Simulation summary

DFT-PBEsol gives beta-strontium carbodiimide in R-3m (at 2 GPa) a lowest optical phonon at the zone centre (negative if imaginary) of 218.9 cm⁻¹.
DFT-HSE06 predicts that Rh2LaSi2N in I4/mmm ((100) biaxial strain, ε = +4.5%) has a calculated band gap of 0.00 eV.
PET-OMAD-S (machine-learned potential) predicts that ordered InP0.25As0.75 in Pm has a bulk modulus of 56 GPa.
DFT-r2SCAN predicts that GaAl4N3O3 in Pmm2 has a mean distance from Ga to its 4 nearest neighbours of 1.959 Å.
DFT-HSE06 predicts that AuAg2Cs3Cl6 in C2/m has an elastic Debye temperature of 58.19 K.
DFT-HSE06 gives AuAgPt2 in P2/m ((001) biaxial strain, ε = +1%) a lowest optical phonon at the zone centre (negative if imaginary) of 69.84 cm⁻¹.
MACE-MPA-0 (machine-learned potential) predicts that GaCuNaBO4 in I-4 (remark: without LO-TO splitting) has a highest zone-center phonon of 833 cm⁻¹.
N12 predicts that RhBaAs2 in R-3m has a density of states within about 0.2 eV of the Fermi level of 0.387 states/eV per atom and a mean Fermi velocity of 5.967 10⁵ m/s.
MACE-MPA-0 (machine-learned potential) predicts that copper aluminium ditelluride in R-3m has a volume of 22.7 Å³ per atom.
r²SCAN+D3(BJ) predicts that HfKCsF6 in P312 has a mean electronic relative permittivity of 1.878, a long-wavelength refractive index (mean over directions) of 1.371 and a birefringence (extraordinary less ordinary index) of -0.019.
DFT-r2SCAN gives Cs2Zn2AsP in C2/m (remark: doubtful) an electron effective mass of 0.37 electron masses.
HSE12 gives Li2NaSb in Fm-3m a calculated smallest direct gap of 2.648 eV.
optB88-vdW predicts that CoCa3C4 in C2/m (remark: doubtful: it includes the strain energy of another functional's geometry) has a formation energy of -0.25 eV per atom.
evGW0@r²SCAN predicts that Ga2BP3 in P3m1 (+2.4% strain along [0001], no Poisson relaxation) (remark: doubtful: the k-points may have missed a band edge, or a crossing of bands) has a calculated band gap of 1.73 eV.
DFT-PBEsol predicts that Pt2CuAl in P4/mmm has a volume of 13.6 Å³ per atom.
AM05 predicts that RbB3S5 in P1 has a volume of 21.9 Å³ per atom.
DFT-r2SCAN predicts that SrRa2Br6 in P-62m has a hole mass (harmonic mean over directions) of 0.958 m_e.
PET-MAD-S 1.6 (machine-learned potential) gives calcium indium oxide in Fd-3m a bulk modulus of 135 GPa.
rVV10 predicts that Bi2SnSe2Te2 in R3m ((0001) biaxial strain, ε = +1.6%) has a lowest optical phonon at the zone centre (negative if imaginary) of 29.65 cm⁻¹.
DFT-PBEsol predicts that copper metastannate in Pnma (remark: without LO-TO splitting) has a highest zone-center phonon of 649 cm⁻¹.
rSCAN predicts that ordered BaRhSi1.5Ge1.5 in C2 (uniaxial strain ε = -1.5% along [001]) has a density of states within about 0.2 eV of the Fermi level of 0.402 states/eV per atom.
PBEsol+U+D3(BJ)-ATM predicts that cubic zinc monosulfide (+2% strain along [001], no Poisson relaxation) has an energy relative to the unstrained cell of 2.582 meV/atom and a uniaxial stress, positive in tension of 2.154 GPa.
DFT-PBEsol predicts that VZrB4 in P6/mmm (at the lattice parameters of TaVB4) has a phonon-limited resistivity at 300 K of 6.8 μΩ cm.
DFT-PBEsol predicts that Ti3Ta3Ge2Si in P-62m has a formation energy of -0.59 eV per atom.
DFT-PBEsol predicts that MgMnSn in P4/nmm has a bulk modulus of 61 GPa.
DFT-r2SCAN predicts that TaV5Pd4 in Cmmm has a formation energy of -0.19 eV per atom.
DFT (LDA) predicts that ScZr2Si in I-4m2 (on the lattice of ScZr2Al) has a density of states within about 0.2 eV of the Fermi level of 1.039 states/eV per atom and a mean Fermi velocity of 2.746 10⁵ m/s.
DFT-r2SCAN predicts that Al4NP2As in Pm (on the lattice of Ga4NP2As) (remark: without LO-TO splitting) has a highest zone-center phonon of 610 cm⁻¹.
DFT-PBEsol predicts that ordered Ba0.5Sr0.5FeS3 in Fm-3m has a density of states within about 0.2 eV of the Fermi level of 0.785 states/eV per atom, a spin polarisation near the Fermi level of -36.46 %, a shear modulus (Hill average) of 24.55 GPa, a Young's modulus (Hill average) of 66.29 GPa, an elastic constant C11 of 109.6 GPa and an elastic constant C12 of 56.04 GPa.
mBEEF gives Ag3CoLa2Si4 in C222 (remark: not the ground state) a magnetic moment of 0.17 μB per atom.
DFT-HSE06 predicts that InNiAuPd in Pmmm has a density of states within about 0.2 eV of the Fermi level of 0.175 states/eV per atom and a mean Fermi velocity of 6.024 10⁵ m/s.
PET-OMat-S (machine-learned potential) predicts that Ni2Pt5Co in I4/mmm has a volume of 14.0 Å³ per atom.